{"compound": "InGaZnO₄ (amorphous, bare surface)", "system": "surface In atom (bonded to 3 O, and to O of the adsorbate; 4.2 Å below the adsorbate-free surface's top heavy atom) beside adsorbed atomic O, adsorbed at a surface density of 0.86 × 10¹⁴ per cm²", "method": "r²SCAN ΔSCF on r²SCAN+rVV10 geometries", "remark": "its lab check passed, but had no case like this; one small patch, and a learned potential made the glass; its calibration, in a metal, may not carry over; a bond of the surface opens", "core-level In 3d5/2 binding energy (from the vacuum level of the adsorbate-free surface, calibrated to one measured line) [eV]": 450.51}
{"compound": "InP(100)-(2×2), ending in P dimers with one H each", "method": "r²SCAN ΔSCF on r²SCAN+rVV10 geometries", "remark": "its lab check passed, but had no case like this; its calibration, in a metal, may not carry over", "core-level In 3d5/2 binding energy (interior line, about 6 Å deep, from the vacuum level, calibrated to one measured line) [eV]": 448.95}
{"compound": "bixbyite (Ia-3) In₂O₃ with a hydroxylated (111) face carrying bridging OH at an areal density of 3.4 nm⁻²", "system": "surface In atom (bonded to 5 O, and to S of the adsorbate; 1.6 Å below the adsorbate-free surface's top heavy atom) beside reacted EtSH (split into C2H5S (on In) and H (on O)), adsorbed at a surface density of 0.56 × 10¹⁴ per cm²", "method": "PBEsol ΔSCF on r²SCAN+rVV10 geometries", "remark": "its lab check passed, but had no case like this; its calibration, in a metal, may not carry over; other products may be lower", "core-level In 3d5/2 binding energy (from the vacuum level of the adsorbate-free surface, calibrated to one measured line) [eV]": 448.55}
{"compound": "pristine p(2×2)-reconstructed Si(100) with buckled dimers", "system": "In atom (bonded to Cl, and to 2 Si of the surface) of intact adsorbed InCl3, adsorbed at a surface density of 0.85 × 10¹⁴ per cm²", "method": "PBEsol ΔSCF on r²SCAN+rVV10 geometries", "remark": "its lab check passed, but had no case like this; partly dissociated, with a bond stretched by over 18%; its calibration, in a metal, may not carry over; at best metastable, as a reacted form is lower", "core-level In 3d5/2 binding energy (from the vacuum level of the adsorbate-free surface, calibrated to one measured line) [eV]": 449.31}